rhombohedral Cu₃CdPd₁₂S₇ (R3m) / r2SCAN / rigidity modulus: 38 GPa / elastic modulus (E): 104 GPa
orthorhombic Ni₃Ru₂Al₆ (Immm) / r2SCAN / rigidity modulus: 107 GPa / elastic modulus (E): 265 GPa